crystal & symmetry & system & functional & remark & energy relative to the ordered Imm2 structure [meV atom⁻¹] \\
\hline
CsBH2F2 & P1 & - & HSE & - & -21.26 \\
orthorhombic KNaCu$_{2}$S$_{2}$ & Pmma & 57% unlike-species pairs, Cm ordering & PBEsol+D3 & doubtful: it includes the strain energy of another functional's geometry & 0.973 \\
Ti4Ag3Au5 & I4mm & I4mm order with 30% unlike pairs & vdW-DF3-opt2 & doubtful: it includes the strain energy of another functional's geometry & 57.92 \\
monoclinic W$_{2}$SSe$_{3}$ & Cm & - & GFN1-xTB (tight binding) & - & 2.002 \\